First-principles data

formula; space group; method; result
Ni3Ir; Imm2; r²SCAN; site moments (Ir) 0.49 μB
ytterbium phosphate; I4_1/amd; r²SCAN; site moments (Yb) 0.97 μB